Calculated properties

With HSE06+D3(BJ), we obtain for Hf3SnSe6Te2 [P2/m] an E_form of -1.12 eV atom⁻¹. With SevenNet-l3i5+D3(BJ) (machine-learned potential), we obtain for Zn3PbTe4 [P-43m] an E_form of -0.28 eV atom⁻¹. Calculations on In4AlSb5 [I-4m2] with r²SCAN+D3(BJ)-ATM (remark: doubtful: it includes the strain energy of another functional's geometry) yield an E_form of -0.21 eV atom⁻¹. Calculations on Co7Al [Fm-3m] with HSE06 hybrid DFT yield an E_form of -0.26 eV atom⁻¹.